Computed values

crystal & space group & case & method & result \\
\hline
CsLaTi2S6 & P-6m2 & - & GGA-PBEsol & density of states within about 0.2 eV of the Fermi energy 0.284 states/eV per atom \\
GaSbTe$_3$ & R3m & - & rev-vdW-DF2 & density of states within about 0.2 eV of the Fermi energy 0.344 states/eV per atom \\
CoNiSi$_4$ & R-3m & under biaxial strain of +0.5% in the (10-10) plane & revPBE & density of states within about 0.2 eV of the Fermi energy 0.182 states/eV per atom \\
rock-salt titanium nitride & - & - & PW91+SOC & density of states within about 0.2 eV of the Fermi energy 0.427 states/eV per atom; average electron speed at the Fermi level 6.961 10⁵ m/s \\
RuNi & P4/mmm & shear strain of +3% between the [001] and [100] directions & WC+SOC & density of states within about 0.2 eV of the Fermi energy 1.389 states/eV per atom; average electron speed at the Fermi level 3.585 10⁵ m/s \\
CoAg$_2$Cu & Pmm2 & P = 3 GPa & GGA-PBEsol & density of states within about 0.2 eV of the Fermi energy 0.933 states/eV per atom; spin polarization around the Fermi energy -67.09 %; maximum spin magnetic moment on a single atom 1.596 μ_B \\
Zr2InS3 & P-3m1 & at 0.5 GPa & GGA-PBEsol & density of states within about 0.2 eV of the Fermi energy 0.468 states/eV per atom \\
Si$_5$C$_4$Ge & Cm & - & GGA-PBEsol & density of states within about 0.2 eV of the Fermi energy 0.107 states/eV per atom \\